Calculated properties

HSE06 (relaxed in HSE06) gives F_O in a-Ga₂O₃ (at an O site with original Ga–O bond lengths of 1.86, 1.89 and 1.96 Å) (remark: a learned potential made the glass; not checked against measurements; one site in one model) a Fermi level, counted upwards from the conduction band minimum, at which the ion takes two electrons and parts into a neutral O vacancy and a distant ion (charge +1) of 0.04 eV.

r²SCAN+rVV10 gives a (001)-oriented tetragonal PbZr₀.₅Ti₀.₅O₃ film (P4mm) sandwiched between shorted oxygen-terminated RuO₂(101) electrodes (11 cation planes thick, ending in (Zr,Ti)O2, ordered alloy, rutile RuO2 strained to fit the film, abrupt single-domain model, at the interface that the polarization points toward) (remark: not checked against measurements; the electrode is strained by up to 5.5%; an electrode reconstructed; the film reconstructed here) an areal density of contacts from the film's Ti to the electrode's O of 3.1 per nm², a shortest length of contacts from the film's Ti to the electrode's O of 1.81 Å, a mean length of contacts from the film's Ti to the electrode's O of 1.84 Å, an areal density of contacts from the film's Zr to the electrode's O of 5.2 per nm², a shortest length of contacts from the film's Zr to the electrode's O of 1.96 Å and a mean length of contacts from the film's Zr to the electrode's O of 2.14 Å.

harmonic transition-state theory on rev-vdW-DF2 predicts that the reaction AlH3(N(CH3)3)* → AlH3* + N(CH3)3* on Al/Ni-terminated NiAl(110) precovered with 0.6 iPr-amd per nm² (1.64 nm² cell, iPr-amd: N,N'-diisopropylacetamidinate) (remark: this method missed its lab check on clean surfaces' barriers; only an estimate, as no saddle converged; may be too fast, as any rise to the separated fragments isn't counted) has a log10 of the forward rate constant in s⁻¹ (200 °C) of 6.1, a log10 of the forward rate constant in s⁻¹ (300 °C) of 7.3, a log10 of the forward rate constant in s⁻¹ (400 °C) of 8.1 and a log10 of the reaction probability per collision from the gas (300 °C, if the layer doesn't block it) of 0.0.

ωB97M-V/C-PCM//B3LYP-D4 predicts that H₃PO₄ attack on a Si(OH)₃-N(CH₃)SiH₃ cluster representing SiCN with Si–N bond rupture in aqueous medium (with 3 extra explicit water molecules and 1 M etchant, via an associative route) (remark: this method missed its lab check) has a Gibbs energy of the reactant complex relative to the separated reactants (25 °C) of 10.9 kJ/mol, a Gibbs energy of the first transition state relative to the separated reactants (Si-O forms, 25 °C) of 28.8 kJ/mol, a Gibbs energy of the intermediate relative to the separated reactants (adduct, 25 °C) of -6.4 kJ/mol and a Gibbs energy of the product complex relative to the separated reactants (25 °C) of -51.5 kJ/mol.

RPBE on r²SCAN+rVV10 geometries gives a shorted capacitor of polar (Pca21) Hf0.5Zr0.5O2 (001) between W(110) electrodes (8 cation planes thick, ordered alloy, bcc W strained to fit the film, abrupt single-domain model, polarization counted from cubic fluorite, with 1/2 F added for each outermost cation at its top interface, polarized toward the top interface) (remark: the same calculation in HSE06 missed its lab check) an electron barrier (interface that the polarization points toward) of 1.95 eV.

hybrid DFT (HSE06) gives B_i near the a-Al₂O₃/a-InGa₃Zn₂O₈ interface (1.4 Å into the amorphous InGa3Zn2O8 from interface 2, bonded to 4 O at charge +3, bonded to 1 Ga + 2 O at charge +1) (remark: one site in one model; its depth differs with its charge) a net spin moment (charge state +3) of 0.00 μB, a length of the B atom's shortest bond, to O (charge state +3) of 1.463 Å and an intrinsic atomic orbital (IAO) charge of the B atom (charge state +3) of 0.61 e.

PBEsol on HSE06 geometries gives La on Hf's site next to Y on Zr's site in HfZrO4 [Pc] (polar orthorhombic phase, Hf and Zr in alternate (001) planes, charge -1, spin 1/2, about C1 symmetry, nucleus: La with 8 O at 2.22 to 3.07 Å, part of the defect, 4.71 Å from the atom with the most spin) (remark: this charge is never the stable one; the defect's images may have set the spin's place; the isotropic part lacks core polarization) an isotropic ¹³⁹La hyperfine coupling a of 17.8 MHz and an axial ¹³⁹La hyperfine coupling b (A∥ = a + 2b) of 23.1 MHz.

r²SCAN-D4//ωB97X-D3(BJ) predicts that the gas-phase dissociation SbMe2(NHtBu) → SbMe2 + NHtBu (remark: not checked against measurements) has a bond dissociation energy at 0 K of 2.32 eV.

r²SCAN+rVV10 predicts that a 2-atom Pt cluster on bare TiC(100) (unreacted with the surface) (remark: this method missed its lab check) has an energy of the heaped or upright form less the flat-lying form of 2.48 eV.

r²SCAN+rVV10 predicts that the reaction N-H* + GaMe3 → N-GaMe2* + CH4 (first ligand exchange) on (101)-oriented alpha-cristobalite SiO₂ with a surface concentration of 4.9 NH₂/nm2 (simulation cell of area 1.63 nm²) (remark: the surface is metastable, as it has a lower form) has a highest occupied level of the slab (after the step, with any gaseous product gone, relative to vacuum) of -5.91 eV, a lowest unoccupied level of the slab (after the step, with any gaseous product gone, relative to vacuum) of -0.68 eV and a change in the cell's outward dipole (after the step, with any gaseous product gone, from the surface before the step) of -0.11 e Å.

DFT-PBEsol predicts that the band of the Si-O stretch of OH bonded to Mo and Si (2 modes per cell) at the reacting site after the step O-H* + MoO2Cl2 → O-MoO2Cl* + HCl on OH-terminated 4H-SiC(0001) (one OH per surface Si atom) (simulation cell of 1.0 nm²) (remark: an idealized termination; the product may have lower forms) has a harmonic wavenumber (intensity-weighted mean) of 774 cm-1.

DFT (r2SCAN) gives an O atom (bonded to 1 In, 1 Ga and 1 Zn; 3.05 Å from the defect) at interstitial H (charge -1; as a hydroxyl; nearest metals Ga at 2.2 Å, Zn at 2.4 Å, Zn at 2.5 Å, Ga at 2.5 Å and Zn at 2.6 Å) in a-In–Ga–Zn–O with cation ratio In:Ga:Zn = 1:2:1 (remark: not checked against measurements; a learned potential made the glass; metals trap two of the electrons, and in HSE06 such forms are almost never as stable as charge +1; includes a lasting rearrangement of the glass; without the cell's charged background, about 0.2 eV higher per unit of positive charge; with the core hole its sign may differ) an initial-state O 1s binding-energy shift (relative to its element's mean in the defect-free film) of -0.40 eV and an initial-state O 1s binding-energy shift (relative to the same atom without the defect) of -0.25 eV.

CCSD(T)//ωB97X-D3(BJ) gives the ligand redistribution ReF₆(g) + SiH₂Cl₂(g) → ReHF₅(g) + SiHCl₂F(g) (remark: not checked against measurements; strong spin-orbit coupling is left out) a reaction enthalpy at 298 K of -71.8 kJ/mol.

RPBE+D4 gives interfacial Ag in the Mo(110)/two-layer graphene coincidence supercell (area per solute 1.12 nm², commensurate at 16:22 surface cells, twist angle of 6.2°, in-plane strains of -0.1% and -2.6% in the graphene) (remark: not checked against measurements; an idealized interface, with no sites tried inside the graphene; its dispersion energy is unsure; its electronic state is unsure) a segregation energy from a substitutional site in bulk Mo (negative if bound) (most stable site) of -1.32 eV.

RPBE ΔSCF on r²SCAN+rVV10 geometries gives a C atom (in C12H30MoN4; bonded to 3 H and C; one of 6 alike) of reacted Mo(NtBu)2(NMe2)2 (split into C10H24MoN3 (on W) and C2H6N (on W)) on bare W(110) (coverage 0.67 per nm²) (remark: its lab check passed, but had no case like this; other products may be lower) a core-level C 1s binding energy (from the Fermi level, calibrated to one measured line) of 284.36 eV.

r²SCAN on HSE06 geometries gives Al on Mg's site next to B on Mg's site in MgO [Fm-3m] (charge +1, spin 1/2, about Cs symmetry, nucleus: O with 5 Mg at 1.96 to 2.05 Å, 2.76 Å from the atom with the most spin) (remark: in a test radical the isotropic part was over 25% off the all-electron value) an isotropic ¹⁷O hyperfine coupling a of -43.2 MHz and an axial ¹⁷O hyperfine coupling b (A∥ = a + 2b) of -4.78 MHz.

harmonic transition-state theory on RPBE//rev-vdW-DF2 gives Ta(CH₃O)₄(NH)* + CH₃O* formation from Ta(CH₃O)₅(NH)* on the (101̄1) plane of ε-TaN with a terminating N layer a log10 of the forward rate constant in s⁻¹ (200 °C) of 12.4, a log10 of the forward rate constant in s⁻¹ (300 °C) of 12.5, a log10 of the forward rate constant in s⁻¹ (400 °C) of 12.5 and a log10 of the backward rate constant in s⁻¹ (300 °C, per site at unit coverages) of 2.3.

harmonic transition-state theory on RPBE//rev-vdW-DF2 predicts that the reaction Ru(C2H5)Cp(CO)2* → Ru(CH3CH)Cp(CO)2* + H* on Ru(10-15) precovered with 11.8 H per nm² (A = 1.69 nm²) (remark: may be too fast, as any rise to the separated fragments isn't counted) has a log10 of the reaction probability per collision from the gas (300 °C, if the layer doesn't block it) of -12.3.

r²SCAN on HSE06 geometries gives C on O's site next to F on O's site in bixbyite In2O3 [Ia-3] (charge 0, spin 1/2, about C1 symmetry, nucleus: In with 5 O at 2.18 to 2.21 Å and 1 C at 2.33 Å, 2.33 Å from the atom with the most spin) (remark: this charge is never the stable one) a quadrupole coupling eQVzz/h of ¹¹⁵In of 148 MHz and a net spin on the atom (in its Voronoi cell) of 0.051 electrons.

LAK ΔSCF on r²SCAN geometries predicts that an O atom (bonded to 1 Al at 1.86 Å and 2 Hf at 2.03 to 2.08 Å; 3.1 Å from the defect's centre; 2.0 Å into the monoclinic HfO2(001) from the electrode's outer plane) at Si on Ti's site (in the electrode's outer plane) in a stack of Ti₃AlC(001)/m-HfO₂(001)/Ti₃AlC(001) stack (remark: atoms' shifts narrowly missed their lab check; one small model of the interface; atoms move off their sites; the stack's own moments are left out) has a core-level O 1s binding-energy shift (relative to the same atom without the defect) of 0.10 eV.

hybrid DFT (HSE06) gives Tc on Ga's site in InGaZnO4 [P2/m] (Ga and Zn ordered in rows, charge 0, spin 2, about Cs symmetry, nucleus: Tc with 5 O at 2.00 to 2.20 Å, part of the defect and with the most spin) a net spin on the atom (in its Voronoi cell) of 3.223 electrons, a net s spin on the atom (in its PAW sphere) of 0.019 electrons, a net p spin on the atom (in its PAW sphere) of 0.026 electrons, a net d spin on the atom (in its PAW sphere) of 2.887 electrons and a net f spin on the atom (in its PAW sphere) of 0.002 electrons.

HSE06//r²SCAN+rVV10 predicts that the β-Si₃N₄(0001) surface with OH and NH densities of 6.0 and 6.0 per nm², after 1.3 HF per nm² were adsorbed (cell area 1.50 nm²) (remark: a rebuilt layer, which a real surface needn't reach; the starting surface has a lower form) has a shift of the vacuum level from the unmodified surface (against the potential deep in the slab) of -1.11 eV.

DD-RSH-CAM gives Bi on Cd's site in zinc-blende CdS [F-43m] (remark: spin-orbit coupling matters here, and is left out) a transition level above valence band (+2/+1) of 0.36 eV and a transition level below conduction band (+2/+1) of 2.32 eV.

r²SCAN+rVV10 predicts that the band of the Hf-Cl stretch of Cl bonded to Hf (mixed with the skeletal bend at Hf bonded to two Cl and three O; 2 modes per cell) at the reacting site before the step (O)2HfCl2* + H2O → (O)2HfCl(OH)* + HCl (earlier: HfCl4 binds at O-H and loses Cl as HCl, then the grafted group loses Cl as HCl to another O-H) on HfO₂(1̄11) (monoclinic, hydroxylated, terminal OH 2.3/nm², bridging OH 2.3/nm²) (simulation cell of 1.3 nm²) (remark: such values missed their lab check in r2SCAN+rVV10; less sure, as it couples to atoms that were held) has a harmonic wavenumber of the band's lowest mode of 373 cm-1, a harmonic wavenumber of the band's highest mode of 387 cm-1, a harmonic wavenumber (as seen by a field normal to the surface) of 382 cm-1 and a harmonic wavenumber (as seen by a field parallel to the surface) of 387 cm-1.